Computed values

DFT (r2SCAN) predicts that K4Nb3SbO12 (space group #166) has a net magnetic moment μ of 0.00 Bohr magnetons per atom.

DFT-PBEsol predicts that Zr3Ti3PtBi2 (space group #189) has a net magnetic moment μ of 0.00 Bohr magnetons per atom.

DFT (r2SCAN) gives Ba2TiGeO6 (space group #225) a net magnetic moment μ of 0.00 Bohr magnetons per atom.

DFT (r2SCAN) predicts that La2NiGa10 (space group I4/mmm) has a net magnetic moment μ of 0.00 Bohr magnetons per atom.

DFT (r2SCAN) gives Ba(N3)Cl (space group #11) a net magnetic moment μ of 0.00 Bohr magnetons per atom.

DFT (r2SCAN) predicts that LiNi3Sn2 (space group #191) has a net magnetic moment μ of 0.00 Bohr magnetons per atom.

DFT (r2SCAN) gives NiHg4 (space group #229) a net magnetic moment μ of 0.00 Bohr magnetons per atom.

DFT-PBEsol gives BaPd3Zn2 (space group #191) a net magnetic moment μ of 0.00 Bohr magnetons per atom.